## CuGeSiP3 (Cm), (010) surface, 3.7 Å film
DFT (LDA) results
remark: doubtful: it includes the strain energy of another functional's geometry
specific surface energy: 0.87 J/m^2

## TiPt$_{3}$Si$_{6}$ (P3m1), (11$\bar{2}$0) surface, t$_{film}$ = 5.7 Å
DFT-HSE06 results
remark: doubtful: it includes the strain energy of another functional's geometry
specific surface energy: 1.41 J/m^2

## TiZnGa (P6$_{3}$/mmc), (11$\bar{2}$0) surface, t$_{film}$ = 4.2 Å
DFT-PBEsol results
specific surface energy: 1.51 J/m^2

## rock-salt CrN (Fm-3m), (001) surface, 18.2 Å film
PBEsol+SOC results
remark: not the ground state; doubtful: it includes the strain energy of another functional's geometry
specific surface energy: 1.47 J/m^2